First-principles data

| crystal | symmetry | system | theory | remark | result |
|---|---|---|---|---|---|
| monoclinic Ca2FeBiO6 | C2/m, #12 | - | DFT-LDA | not the ground state; doubtful | volume 12.1 A^3/atom |
| cubic TaMo | Fd-3m, #227 | - | PET-OMat-S (machine-learned potential) | - | bulk modulus B0 222 GPa |
| triclinic C6H8F4Hg2N2 | P-1, #2 | - | optB88-vdW | doubtful | hole eff. mass (directional harmonic avg.) 1.855 mₑ |
| rhombohedral Co2CrGaO6 | R3, #146 | (0001) biaxial strain, ε∥ = +1.6%, ε⊥ = 0 | DFT (PBEsol) | - | energy at which optical absorption first reaches 10 per micrometre 0.673 eV; 589 nm reflectivity 39.24 %; refractive index at 589 nm 1.958; extinction coefficient k at 589 nm 2.035; refractive index at 193 nm 1.744; extinction coefficient k at 193 nm 1.594 |
| trigonal W2MoCo2Si4 | P3m1, #156 | - | r2SCAN meta-GGA | - | ρ 8.662 g/cm³; mean nearest-neighbour distance 2.383 Å; cell parameter a 3.910 Å; c-axis lattice parameter 10.05 Å; average Mo-site bond length (8 nearest neighbors) 2.532 Å |
| SiHBr3 | P63 | at 2 GPa | vdW-DF-cx | without LO-TO splitting | maximum zone-center phonon frequency (no LO-TO splitting) 2226 cm⁻¹ |
| CaLiSb2 | I4/mmm | - | DFT (PBEsol) | without LO-TO splitting | maximum zone-center phonon frequency (no LO-TO splitting) 367 cm⁻¹ |
| MgHgGe2As4 | I-4 | - | MACE-MPA-0 (machine-learned potential) | - | E_f -0.11 eV per atom |
| tetragonal LaScO | P4/nmm, #129 | - | r2SCAN meta-GGA | - | volume 25.4 A^3/atom |
| cubic Rb2CdZnF6 | Fm-3m, #225 | - | DFT (PBEsol) | - | cell parameter a 8.499 Å; ρ 5.006 g/cm³; mean nearest-neighbour distance 2.247 Å |
| monoclinic Ti2Ge3 | C2/m, #12 | - | PET-OMat-S (machine-learned potential) | - | lowest q = 0 optical phonon frequency ν_opt (minus sign if imaginary) 87.12 cm⁻¹ |
| tetragonal BaTa7O9 | P4/mmm, #123 | - | MACE-MPA-0 (machine-learned potential) | - | second-order elastic constant C44 85.51 GPa; Poisson's ratio νH in the Hill approximation 0.311; longitudinal wave speed cL in a polycrystal 5.223 km/s; polycrystalline transverse sound velocity 2.735 km/s; Debye temperature derived from elastic moduli 385.2 K |